crystal  space group  functional  remark  result
Mn3BiI3  Pm, #6  DFT-LDA  not the ground state  formation enthalpy 0.18 eV per atom
CdBeZn2S4  P3m1, #156  HSE  -  crystal density 3.987 g/cm³; average nearest-neighbor distance 2.280 Å; cell length a 3.799 Å; length of lattice vector c 12.68 Å; mean bond length between the Cd site and its 4 nearest neighbours 2.486 Å